Simulation summary

[DFT-r2SCAN] InTi3N (Pm-3m): B0 = 154 GPa
[r2SCAN+rVV10] ZrMgN2 (I41/amd): B0 = 202 GPa
[r2SCAN+rVV10] NiGdSi3 (Cmmm): B0 = 129 GPa
[DFT-PBEsol] Zr6FeGa2 (P-62m): B0 = 117 GPa
[r2SCAN+rVV10] NaBa2O (Cmme): B0 = 11 GPa
[DFT-r2SCAN] sulvanite copper niobium sulfide (P-43m): B0 = 43 GPa
[r2SCAN+U] MgFeCrO4 (P4122): B0 = 192 GPa
[DFT-r2SCAN] Fe6VGe (P4/mmm): B0 = 137 GPa
[DFT-r2SCAN] MnLaSbO6 (P312): B0 = 154 GPa
[r2SCAN+U] TaFeMn2O6 (R3): B0 = 182 GPa
[DFT-r2SCAN] IrZr3N (Cmcm): B0 = 184 GPa
[DFT-r2SCAN] rubidium tetraperoxotantalate (I-42m): B0 = 34 GPa
[DFT-r2SCAN] Sc3PtZn2 (P-3m1): B0 = 103 GPa
[DFT-r2SCAN] LaMg3Ga2 (C2/m): B0 = 54 GPa
[DFT-r2SCAN] InLiSi2O6 (C2/c): B0 = 113 GPa
[DFT-r2SCAN] GaNbScC (P-6m2): B0 = 140 GPa
[DFT-r2SCAN] UGdTe4 (Imm2): B0 = 47 GPa
[DFT-r2SCAN] SrGd2O4 (Pnma): B0 = 107 GPa
[r2SCAN+rVV10] Pd3Se2 (R32): B0 = 105 GPa
[DFT-r2SCAN] In3AsP2 (Imm2): B0 = 65 GPa
[DFT-r2SCAN] Pt2Sr (Fd-3m): B0 = 131 GPa
[r2SCAN+rVV10] Ho3As2S (Immm): B0 = 93 GPa
[r2SCAN+rVV10] BeZnO2 (I-42d): B0 = 186 GPa
[DFT-r2SCAN] L12 TiPt3 (Pm-3m): B0 = 259 GPa